orthorhombic SiO$_2$ in No. 56, +1.6% biaxial strain in the (100) plane, other dimensions held by PBEsol => E$_{strain}$ 5.650 meV atom⁻¹, direction-averaged in-plane stress σ$_{ip}$ (positive for tension) 4.157 GPa
monoclinic ordered Hf$_{0.375}$Ti$_{0.625}$N in No. 10, +3% biaxial strain in the (001) plane by r²SCAN (remark: doubtful) => E$_{strain}$ 29.06 meV atom⁻¹
Cd3SeTe2 in Imm2, +3.6% shear strain between [010] and [100] by bond-order (force field) => E$_{strain}$ 1.776 meV atom⁻¹, shear stress τ 0.496 GPa
C14 ZrOs$_2$, -2.4% biaxial strain in the (0001) plane by PET-MAD-S 1.6 (machine-learned potential) => E$_{strain}$ 29.42 meV atom⁻¹, direction-averaged in-plane stress σ$_{ip}$ (positive for tension) -11.82 GPa
rhombohedral Cs$_2$Zn$_3$ZrF$_{12}$ in No. 166, +3.6% biaxial strain in the (0001) plane by SevenNet-l3i5 (machine-learned potential) => E$_{strain}$ 12.02 meV atom⁻¹, direction-averaged in-plane stress σ$_{ip}$ (positive for tension) 2.878 GPa
rhombohedral B$_2$CS in No. 160, +1.2% biaxial strain in the (11-20) plane by PET-MAD-S 1.6 (machine-learned potential) => E$_{strain}$ 3.343 meV atom⁻¹, direction-averaged in-plane stress σ$_{ip}$ (positive for tension) 4.713 GPa
Zn3P2 in Ia-3, +3% biaxial strain in the (001) plane, other dimensions held by PBE => E$_{strain}$ 13.80 meV atom⁻¹, direction-averaged in-plane stress σ$_{ip}$ (positive for tension) 3.818 GPa
tetragonal NaGe$_5$ in No. 113, -2% uniaxial strain along [110] by LDA (remark: doubtful) => E$_{strain}$ 3.796 meV atom⁻¹
SnGeBi2Te5 in R3m, +3% shear strain between [1-100] and [0001] by rev-vdW-DF2 => E$_{strain}$ 0.599 meV atom⁻¹, shear stress τ 0.108 GPa
trigonal K$_3$Sb$_2$Cl$_9$ in No. 150, +3% biaxial strain in the (0001) plane, other dimensions held by MACE-MPA-0 (machine-learned potential) => E$_{strain}$ 3.707 meV atom⁻¹, direction-averaged in-plane stress σ$_{ip}$ (positive for tension) 0.539 GPa
tetragonal TiVO$_4$ in No. 113, +2% uniaxial strain along [110] by PET-OMat-S (machine-learned potential) => E$_{strain}$ 4.684 meV atom⁻¹, axial stress under uniaxial loading (tensile positive) 7.066 GPa
trigonal ordered Mg$_{0.375}$Cd$_{0.625}$ in No. 156, +3% uniaxial strain along [1-100] by PBEsol (remark: doubtful) => E$_{strain}$ 2.054 meV atom⁻¹
TiNiCo2Si2 in P21/c, +3.6% shear strain between [100] and [010] by PET-OMat-S (machine-learned potential) => E$_{strain}$ 4.330 meV atom⁻¹, shear stress τ 3.173 GPa
rhombohedral PtCu$_4$ in No. 166, +1.5% biaxial strain in the (0001) plane by PBEsol (remark: doubtful) => E$_{strain}$ 5.864 meV atom⁻¹
SnGe in I-4m2, +2% uniaxial strain along [110], other dimensions held by PET-MAD-S 1.6 (machine-learned potential) => E$_{strain}$ 3.204 meV atom⁻¹, axial stress under uniaxial loading (tensile positive) 2.142 GPa
trigonal Cd$_3$S$_2$Se in No. 156, -0.75% biaxial strain in the (0001) plane by PET-OMAD-S (machine-learned potential) => E$_{strain}$ 0.777 meV atom⁻¹, direction-averaged in-plane stress σ$_{ip}$ (positive for tension) -0.656 GPa
Ge7C in P3m1, +4.5% shear strain between [0001] and [1-100] by MACE-MPA-0 (machine-learned potential) => E$_{strain}$ 3.906 meV atom⁻¹, shear stress τ 1.340 GPa
Ti4CN3 in R-3m, +1.5% biaxial strain in the (0001) plane by PET-OMAD-S (machine-learned potential) => E$_{strain}$ 6.573 meV atom⁻¹, direction-averaged in-plane stress σ$_{ip}$ (positive for tension) 7.260 GPa
monoclinic ScIn$_4$GaN$_6$ in No. 12, -1.6% biaxial strain in the (001) plane by PBEsol => E$_{strain}$ 6.605 meV atom⁻¹, direction-averaged in-plane stress σ$_{ip}$ (positive for tension) -5.639 GPa
AlGe2S5Sb, two-dimensional crystal, in-plane ε_xx = ε_yy = +0.8% by PBE => E$_{strain}$ 1.081 meV atom⁻¹, average in-plane stress (tensile positive) 1.572 N/m
orthorhombic MnP, +3% uniaxial strain along [010] by PET-OMat-S (machine-learned potential) => E$_{strain}$ 5.714 meV atom⁻¹, axial stress under uniaxial loading (tensile positive) 4.813 GPa
YInTe$_2$Cl$_2$, free-standing 2D crystal, +2.4% biaxial strain in its plane by PET-OMAD-S (machine-learned potential) => E$_{strain}$ 5.666 meV atom⁻¹, average in-plane stress (tensile positive) 0.701 N/m
21R-SiC, -1% uniaxial strain along [1-100] by PBEsol => E$_{strain}$ 1.528 meV atom⁻¹, axial stress under uniaxial loading (tensile positive) -4.674 GPa
alpha-PbF$_2$, -0.5% biaxial strain in the (010) plane by SevenNet-0 (machine-learned potential) => E$_{strain}$ 0.170 meV atom⁻¹, direction-averaged in-plane stress σ$_{ip}$ (positive for tension) -0.338 GPa